Computed values

formula & symmetry & functional & result \\
\hline
KLaSiSe4 & No. 4 & r2SCAN+rVV10 & hole effective mass along b 0.25 m_e; hole band mass in a direction inclined at 6° to [100] 4.3 m_e; m* of holes at 6° from the normal to (001) 26 m_e \\
K2CdSbH & No. 11 & r2SCAN+rVV10 & hole effective mass along b 0.16 m_e; hole band mass in a direction inclined at 7° to [100] 29 m_e \\